First-principles data

With r2SCAN meta-GGA, we obtain for barium calcium oxide (BaCaO2) (P4/nmm, #129) a ΔH_f of -2.88 eV per atom.
With r2SCAN meta-GGA, we obtain for silver zinc gallium oxide (AgZn2GaO4) (Aem2, #39) a ΔH_f of -1.43 eV per atom.
With AM05, we obtain for intermetallic LaMg5 (F-43m, #216) (remark: doubtful: it includes the strain energy of another functional's geometry) a ΔH_f of -0.01 eV per atom.
Calculations on AsAl3N3Sb (Cm, #8) with HSE06 hybrid DFT yield a ΔH_f of -0.65 eV per atom.
With r2SCAN meta-GGA, we obtain for Au4K2AsP (P1, #1) (remark: doubtful: it includes the strain energy of another functional's geometry) a ΔH_f of -0.39 eV per atom.
With r2SCAN meta-GGA, we obtain for In4Ga2Sb3As3 (P-4m2) a ΔH_f of -0.28 eV per atom.
With WC, we obtain for La4Co2Cu (R-3m) a ΔH_f of 0.06 eV per atom.
With rSCAN, we obtain for BaAl2SnO6 (P4/mmm) (remark: doubtful: it includes the strain energy of another functional's geometry) a ΔH_f of -2.51 eV per atom.
Calculations on niobium platinum sulfide (Nb3PtS8) (P-3m1, #164) with vdW-DF2 yield a ΔH_f of -0.97 eV per atom.
With revTPSS, we obtain for CaSbAsO6 (P312, #149) a ΔH_f of -1.87 eV per atom.
With DFT (PBEsol), we obtain for intermetallic Mn2ZnAu3 (Cmmm, #65) a ΔH_f of -0.05 eV per atom.
Calculations on KYIn2I6 (R3) with DFT (PBEsol) yield a ΔH_f of -1.20 eV per atom.
With MACE-MPA-0 (machine-learned potential), we obtain for Sc2SbTe (R-3m, #166) a ΔH_f of -1.07 eV per atom.
With PET-OMat-S (machine-learned potential), we obtain for intermetallic MgMn4Ga3 (R-3m, #166) a ΔH_f of -0.03 eV per atom.
With DFT-LDA, we obtain for intermetallic NiAl2 (Fm-3m, #225) a ΔH_f of -0.48 eV per atom.
With DFT (PBEsol), we obtain for indium aluminum arsenide (In3Al2As5) (R-3m, #166) a ΔH_f of -0.12 eV per atom.
With r2SCAN+SOC, we obtain for intermetallic Ta4Nb5 (P-3m1, #164) a ΔH_f of 0.00 eV per atom.
Calculations on Sn8Si7C (R3m, #160) with WC (remark: doubtful: it includes the strain energy of another functional's geometry) yield a ΔH_f of 0.32 eV per atom.
Calculations on platinum palladium nickel silicide (PtPdNiSi3) (Pm, #6) with r2SCAN meta-GGA yield a ΔH_f of -0.46 eV per atom.
With r2SCAN meta-GGA, we obtain for Zn3Ni3Sc6BC2 (C2/m, #12) a ΔH_f of -0.42 eV per atom.
With MACE-MPA-0 (machine-learned potential), we obtain for intermetallic V7Co (Pm-3, #200) a ΔH_f of -0.06 eV per atom.
With r2SCAN meta-GGA, we obtain for ZnGe2O5 (C2/c, #15) a ΔH_f of -1.78 eV per atom.
With RPA@r2SCAN, we obtain for intermetallic V5Al (C2/m, #12) a ΔH_f of -0.09 eV per atom.
With DFT (PBEsol), we obtain for Sr3Ga2Cu2O5Se2 (I4/mmm) a ΔH_f of -1.89 eV per atom.